Se_Mo⁰ in hexagonal WMoS2Se2 [P-6m2] (cell size N_atoms = 24) was studied in PBE+D3(BJ), where its avg. 1NN radial relaxation around the defect (+ outward, − inward) equals 0.187 Å and its maximum atomic displacement in the host lattice equals 0.458 Å.
V_Ga⁰ in trigonal GaAlN2 [P3m1] (cell size N_atoms = 36) was studied in PBE, where its avg. 1NN radial relaxation around the defect (+ outward, − inward) equals 0.165 Å and its maximum atomic displacement in the host lattice equals 0.186 Å.
Within PBEsol, a neutral Ag vacancy (next to 9 Ag and 3 Au) in AuAg3 [P-6m2] (36-atom cell) is found to have an avg. 1NN radial relaxation around the defect (+ outward, − inward) of -0.031 Å and a maximum atomic displacement in the host lattice of 0.041 Å.
V_Se⁰ (site 3 of 3) in orthorhombic Mo2Se3Te [Pmm2] (cell size N_atoms = 24) was studied in PBE+D3(BJ), where its avg. 1NN radial relaxation around the defect (+ outward, − inward) equals -0.040 Å and its maximum atomic displacement in the host lattice equals 0.070 Å.
A neutral Te-on-Se antisite (next to 3 Mo) in TaMoSe2Te2 [P3m1] (24-atom cell) was studied in r2SCAN+rVV10, where its avg. 1NN radial relaxation around the defect (+ outward, − inward) equals 0.054 Å and its maximum atomic displacement in the host lattice equals 0.113 Å.
A neutral Sb vacancy (site 2 of 2) in SnGeSb4Te8 [C2/m] (42-atom cell) was studied in rVV10, where its avg. 1NN radial relaxation around the defect (+ outward, − inward) equals -0.029 Å and its maximum atomic displacement in the host lattice equals 0.276 Å.
V_Te⁰ in rhombohedral PbCdSeTe [R3m] (cell size N_atoms = 28) was studied in r2SCAN, where its avg. 1NN radial relaxation around the defect (+ outward, − inward) equals -0.115 Å and its maximum atomic displacement in the host lattice equals 0.465 Å.
Within LDA, V_N⁰ (next to 2 Ge and 1 Si) in rhombohedral Ge3Si3N8 [R3] (cell size N_atoms = 28) is found to have an avg. 1NN radial relaxation around the defect (+ outward, − inward) of -0.108 Å and a maximum atomic displacement in the host lattice of 0.297 Å.
Within PBEsol, Ti_Si⁰ (site 3 of 4) in orthorhombic TiTaSi4 [Amm2] (cell size N_atoms = 30) is found to have an avg. 1NN radial relaxation around the defect (+ outward, − inward) of 0.053 Å and a maximum atomic displacement in the host lattice of 0.147 Å.
Within PBEsol, V_N⁰ (next to 1 Nb and 5 Zr) in orthorhombic Zr3NbN4 [Cmmm] (cell size N_atoms = 32) is found to have an avg. 1NN radial relaxation around the defect (+ outward, − inward) of 0.052 Å and a maximum atomic displacement in the host lattice of 0.079 Å.
Ta_Fe⁰ in cubic TaFe2 [Fd-3m] (cell size N_atoms = 24) was studied in PBEsol, where its avg. 1NN radial relaxation around the defect (+ outward, − inward) equals 0.057 Å and its maximum atomic displacement in the host lattice equals 0.077 Å.
Within PBE, Zn_S⁰ in monoclinic Zn4SSeTe2 [Cm] (cell size N_atoms = 32) is found to have an avg. 1NN radial relaxation around the defect (+ outward, − inward) of 0.193 Å and a maximum atomic displacement in the host lattice of 0.522 Å.
V_Ga⁰ in rhombohedral ScGaAl2O6 [R3] (cell size N_atoms = 40) was studied in PBEsol, where its avg. 1NN radial relaxation around the defect (+ outward, − inward) equals 0.152 Å and its maximum atomic displacement in the host lattice equals 0.202 Å.
Within PBEsol, a neutral S-on-Re antisite defect in As2Re3S3 [P-62m] (24-atom cell) is found to have an avg. 1NN radial relaxation around the defect (+ outward, − inward) of 0.070 Å and a maximum atomic displacement in the host lattice of 0.138 Å.
A neutral As vacancy (next to 3 Al and 1 In) in Al3InPAs3 [Amm2] (32-atom cell) was studied in PBEsol, where its avg. 1NN radial relaxation around the defect (+ outward, − inward) equals -0.228 Å and its maximum atomic displacement in the host lattice equals 0.826 Å.
Within r2SCAN, P_N⁰ (site 1 of 5) in trigonal Ga3Al3N5P [P3m1] (cell size N_atoms = 36) is found to have an avg. 1NN radial relaxation around the defect (+ outward, − inward) of 0.317 Å and a maximum atomic displacement in the host lattice of 0.501 Å.
Within PBE, V_In⁰ (site 3 of 4) in trigonal In2GaN3 [P3m1] (cell size N_atoms = 36) is found to have an avg. 1NN radial relaxation around the defect (+ outward, − inward) of 0.180 Å and a maximum atomic displacement in the host lattice of 0.287 Å.
As_P⁰ in rhombohedral Al2PAs [R3m] (cell size N_atoms = 28) was studied in PBE, where its avg. 1NN radial relaxation around the defect (+ outward, − inward) equals 0.066 Å and its maximum atomic displacement in the host lattice equals 0.068 Å.
Within r2SCAN, V_K⁰ in tetragonal KZn4As3 [P4/mmm] (cell size N_atoms = 32) is found to have an avg. 1NN radial relaxation around the defect (+ outward, − inward) of -0.013 Å and a maximum atomic displacement in the host lattice of 0.093 Å.
V_O⁰ (site 1 of 3) in orthorhombic titania [C222_1] (cell size N_atoms = 36) was studied in PBE, where its avg. 1NN radial relaxation around the defect (+ outward, − inward) equals -0.148 Å and its maximum atomic displacement in the host lattice equals 0.216 Å.
Within PBEsol, V_Al⁰ (next to 2 As and 2 P) in orthorhombic Al4PAs3 [Amm2] (cell size N_atoms = 32) is found to have an avg. 1NN radial relaxation around the defect (+ outward, − inward) of -0.109 Å and a maximum atomic displacement in the host lattice of 0.263 Å.
Within PBE, Vac_V⁰ in A15 V3Al (cell size N_atoms = 32) is found to have an avg. 1NN radial relaxation around the defect (+ outward, − inward) of 0.039 Å and a maximum atomic displacement in the host lattice of 0.145 Å.
A neutral Cu-on-Al antisite in CuAlTe2 [R-3m] (28-atom cell) was studied in PBEsol, where its avg. 1NN radial relaxation around the defect (+ outward, − inward) equals -0.053 Å and its maximum atomic displacement in the host lattice equals 0.075 Å.
Within PBEsol, Mg_Au⁰ in CsCl-type AuMg (cell size N_atoms = 32) is found to have an avg. 1NN radial relaxation around the defect (+ outward, − inward) of 0.107 Å and a maximum atomic displacement in the host lattice of 0.136 Å.
Within PBEsol, V_N⁰ (next to 1 Al, 1 In and 3 Mg) in trigonal MgAlInTiN4 [P3m1] (cell size N_atoms = 32) is found to have an avg. 1NN radial relaxation around the defect (+ outward, − inward) of 0.052 Å and a maximum atomic displacement in the host lattice of 0.556 Å.
Within PBEsol, Au_Mn⁰ in cubic MnFeAuAl [F-43m] (cell size N_atoms = 32) is found to have an avg. 1NN radial relaxation around the defect (+ outward, − inward) of 0.054 Å and a maximum atomic displacement in the host lattice of 0.100 Å.
Within PBEsol, V_Ge⁰ in β-germanium(IV) nitride [P6_3/m] (cell size N_atoms = 28) is found to have an avg. 1NN radial relaxation around the defect (+ outward, − inward) of 0.013 Å and a maximum atomic displacement in the host lattice of 0.279 Å.
Within PBEsol, V_Si⁰ (site 3 of 4) in trigonal SiGe [P3m1] (cell size N_atoms = 32) is found to have an avg. 1NN radial relaxation around the defect (+ outward, − inward) of -0.204 Å and a maximum atomic displacement in the host lattice of 0.423 Å.
V_P⁰ (site 1 of 2) in rhombohedral In4P2AsSb [R3m] (cell size N_atoms = 32) was studied in PBE, where its avg. 1NN radial relaxation around the defect (+ outward, − inward) equals -0.303 Å and its maximum atomic displacement in the host lattice equals 1.250 Å.
V_Ti⁰ (site 1 of 4) in monoclinic Hf3ZrTi4Si8 [Pm] (cell size N_atoms = 32) was studied in PBEsol, where its avg. 1NN radial relaxation around the defect (+ outward, − inward) equals -0.070 Å and its maximum atomic displacement in the host lattice equals 0.111 Å.
Ge_Nb⁰ in cubic NbGe3 [Pm-3n] (cell size N_atoms = 32) was studied in r2SCAN, where its avg. 1NN radial relaxation around the defect (+ outward, − inward) equals 0.117 Å and its maximum atomic displacement in the host lattice equals 0.118 Å.
Within PBEsol, V_O⁰ (site 1 of 2) in rhombohedral zinc metastannate [R32] (cell size N_atoms = 40) is found to have an avg. 1NN radial relaxation around the defect (+ outward, − inward) of 0.003 Å and a maximum atomic displacement in the host lattice of 0.224 Å.